DFT results

1. 4H-SiC, Mg_Si-Mg_Si complex, ground-state structure at each charge state q: DD-r2SCAN (remark: the spin is unsure; not checked against measurements) minimum principal component of the elastic dipole tensor for q = 0 (positive = expansive) 17.5 eV, middle principal value of the elastic dipole tensor Pij at q = 0 (positive = expands the crystal) 22.3 eV, largest principal value of the elastic dipole tensor in charge state 0 (positive for lattice expansion) 26.2 eV
2. Al(N(CH3)2)2(hfac) adsorbed on Al/Cu-terminated η2-CuAl(001) (axes b < c < a), hfac: hexafluoroacetylacetonate: rev-vdW-DF2 (remark: this method missed its lab check on binding energies) adsorption free energy in the harmonic approximation at 200 °C and 10 Pa -2.06 eV, adsorption free energy in the harmonic approximation at 300 °C and 10 Pa -1.70 eV, adsorption free energy in the harmonic approximation at 400 °C and 10 Pa -1.35 eV
3. atomic hydrogen adsorbed on ruthenium (10-15) with hydrogen preadsorbed at 11.8 atoms/nm², slab cell with a surface area of 1.69 nm²: rev-vdW-DF2 d_min(H–Ru), adsorbate H to surface Ru 1.72 Å
4. B1 MgO, V_Mg-Al_Mg complex, charge 0, spin 1/2, about Cs symmetry, nucleus: O with 6 Mg at 2.08 to 2.16 Å, 2.92 Å from the atom with the most spin, mean of 2 alike: DD-PBE0 on HSE06 geometries (remark: HSE06, which gave the structure, may spread the hole too far; its structure isn't quite that of the measured centre) ¹⁷O isotropic hyperfine coupling constant -2.77 MHz, A_dip(¹⁷O) (A∥ = A_iso + 2A_dip) -4.44 MHz, ¹⁷O nuclear quadrupole coupling e²Qq/h -0.65 MHz, net unpaired spin inside the atomic Voronoi polyhedron 0.023 electrons